crystal & space group & case & theory & remark & result \\
\hline
an extra Sn atom in amorphous Si3N4 & - & charge 0, mean over cells' lowest sites & r2SCAN+rVV10 on r2SCAN geometries & not checked against measurements; a learned potential made the glass; the guest binds to a flaw of the glass in some cells & solution energy (against bulk Sn) 1.76 eV; solution energy (against a free Sn atom) -1.62 eV \\
Σ49 (9-14)[11-2] symmetric tilt grain boundary in bcc Ta & - & - & r2SCAN & may include another fault beside the boundary; may depend on the cell's size & shortest Ta-Ta distance 2.57 Å \\
C49 TiSi$_{2}$ & - & - & r2SCAN + Boltzmann transport & this method missed its lab check & phonon-limited resistivity at 673 K (along a) 35.1 μΩ cm; phonon-limited resistivity at 673 K (along b) 95.9 μΩ cm; phonon-limited resistivity at 673 K (along c) 33.9 μΩ cm; phonon-limited resistivity at 673 K (averaged over directions) 43.9 μΩ cm \\
lutetium-doped tetragonal ZrO$_{2}$ (space group P42/nmc) with Lu on 12.5% of its cation sites and compensating vacancies on 3.12% of its O sites & - & unstressed, disorder represented by a single Zr$_{28}$Lu$_{4}$O$_{62}$ quasirandom cell & r2SCAN+rVV10 & - & effective coordination number of Lu 7.7; mean bond length of Lu 2.291 Å; effective coordination number of Zr 6.8; mean bond length of Zr 2.157 Å; effective coordination number of O 3.5; mean bond length of O 2.172 Å \\
surface dissociation step AlH(CH$_{3}$)$_{2}$Cl* + * → AlH(CH$_{3}$)$_{2}$* + Cl* on Al/Rh-terminated RhAl(110) & - & - & RPBE//rev-vdW-DF2 & a bond is so stretched that an adsorbate may be little more than its pieces; the barrier may be far too high, as the path may not begin at the reactant's lowest pose; only an estimate, as no saddle converged & activation barrier from the adsorbed reactant 0.32 eV \\
monoclinic ZrO$_{2}$ & - & O interstitial neighboring an O interstitial, charge +1, spin 1/2, about C1 symmetry, nucleus: Zr with 8 O at 2.05 to 2.83 Å, 2.83 Å from the atom with the most spin & r2SCAN on HSE06 geometries & the isotropic part is numerically unsure by about 3 MHz; the isotropic part lacks core polarization; in a test radical the isotropic part was over 25% off the all-electron value & isotropic ⁹¹Zr hyperfine coupling a -5.14 MHz \\
W & Im$\bar{3}$m, no. 229 & under negative hydrostatic pressure & r2SCAN & - & stiffness of the softest long-wavelength acoustic wave (at 8% mean linear strain) 62.8 GPa; stiffness of the softest long-wavelength acoustic wave (at 10% mean linear strain) 46.8 GPa \\
surface dissociation step CHC* + * → C2* + H* on Al/Ir-terminated IrAl(110) & - & - & r2SCAN+rVV10//rev-vdW-DF2 & not checked against measurements & reaction energy (each species adsorbed separately) -0.06 eV \\